Simulation summary

MnCd4Te5 (I-4) | r2SCAN+rVV10 | average Bader volume of Cd: 24.5 Å³ | average Bader volume of Mn: 17.5 Å³ | average Bader volume of Te: 44.6 Å³
GaLa (P212121) | DFT (r2SCAN) | average Bader volume of La: 26.0 Å³ | average Bader volume of Ga: 27.4 Å³
Fe2FrBr8 (C2/m) | r2SCAN+U+rVV10 | average Bader volume of Fr: 41.9 Å³ | average Bader volume of Fe: 12.0 Å³ | average Bader volume of Br: 39.1 Å³
CuLaPCl (R-3m) | r2SCAN+rVV10 | average Bader volume of La: 21.1 Å³ | average Bader volume of Cu: 14.1 Å³ | average Bader volume of P: 22.8 Å³ | average Bader volume of Cl: 32.3 Å³
Sr4Ba2Sb3O2 (I4/mmm) | r2SCAN+rVV10 | average Bader volume of Ba: 30.5 Å³ | average Bader volume of Sr: 19.7 Å³ | average Bader volume of Sb: 55.8 Å³ | average Bader volume of O: 19.2 Å³
Ir4Rh2Fe3 (C2/m) | DFT (r2SCAN) | average Bader volume of Fe: 9.7 Å³ | average Bader volume of Rh: 14.0 Å³ | average Bader volume of Ir: 16.1 Å³
C11H11ClNO5Re (Pc) | r2SCAN+rVV10 | average Bader volume of N: 12.0 Å³ | average Bader volume of H: 6.2 Å³ | average Bader volume of Re: 14.0 Å³ | average Bader volume of C: 9.8 Å³ | average Bader volume of O: 16.6 Å³ | average Bader volume of Cl: 32.4 Å³
super-tetragonal FeBiO3 | r2SCAN+U | average Bader volume of Bi: 18.7 Å³ | average Bader volume of Fe: 8.5 Å³ | average Bader volume of O: 13.0 Å³
Ti5Zr (Cmmm) | DFT (r2SCAN) | average Bader volume of Zr: 22.9 Å³ | average Bader volume of Ti: 17.3 Å³
Au4AgLa5 (P4/mmm) | DFT (r2SCAN) | average Bader volume of La: 23.2 Å³ | average Bader volume of Ag: 30.0 Å³ | average Bader volume of Au: 31.2 Å³
C10H8N6 (P21/c) | r2SCAN+rVV10 | average Bader volume of C: 9.2 Å³ | average Bader volume of H: 5.5 Å³ | average Bader volume of N: 15.5 Å³
Mg2CuLaSe4 (Cmcm) | DFT (r2SCAN) | average Bader volume of La: 21.8 Å³ | average Bader volume of Cu: 13.5 Å³ | average Bader volume of Mg: 6.2 Å³ | average Bader volume of Se: 32.3 Å³
CeBaCl5 (C2/c) | r2SCAN+U | average Bader volume of Ba: 26.9 Å³ | average Bader volume of Ce: 19.2 Å³ | average Bader volume of Cl: 29.1 Å³
GaTiSc (P4/nmm) | DFT (r2SCAN) | average Bader volume of Sc: 12.7 Å³ | average Bader volume of Ti: 14.9 Å³ | average Bader volume of Ga: 29.7 Å³
Ca2Ni3CuGa4 (P-4m2) | DFT (r2SCAN) | average Bader volume of Ca: 13.4 Å³ | average Bader volume of Ni: 17.5 Å³ | average Bader volume of Cu: 16.3 Å³ | average Bader volume of Ga: 17.8 Å³
CuSbS3 (R-3) | r2SCAN+rVV10 | average Bader volume of Cu: 14.1 Å³ | average Bader volume of Sb: 15.3 Å³ | average Bader volume of S: 24.7 Å³